Calculated properties

Within r²SCAN, a neutral Zr vacancy in Sc2ZrS3 (space group P63/mmc) (36-atom cell, from the pure elements) is found to have a ΔE<sub>f</sub> of 1.05 eV.